Computed values

Compound  Space group  System  Method  Remark  Cauchy shear stress at 21% shear strain [GPa]  Cauchy shear stress at 22.5% shear strain [GPa]  Cauchy shear stress at 24.5% shear strain [GPa]  Cauchy shear stress at 28% shear strain [GPa]
GaN (gallium nitride)  P63mc, #186  ordered alloy with Sc on 1 of 4 Ga sites, wurtzite, charge-neutral Ga3ScN4 cell, space group P3m1, Sc occupying entire (0001) planes, (10-10)[-12-10] shear with all other stress components relaxed  DFT (PBEsol)  a metastable form, as the cell has a lower one with no load  12.7  12.8  12.7  11.8